reaction chd* → cyclo[CH₂CHCHCHCHCH]* + H* on Ir(111) precovered with 5.8 CO per nm², 1.03 nm² cell, chd: 1,3-cyclohexadiene
functional: rev-vdW-DF2
remark: the layer rearranges into a higher form than its reference, and a lower one may exist
C-H distance in the transition state (breaking bond): 1.53 Å
magnitude of the transition state's imaginary frequency (rigid slab): 761 cm-1
net Bader charge on the adsorbate in the transition state: 0.00 e
zero-point correction to the forward barrier: -0.11 eV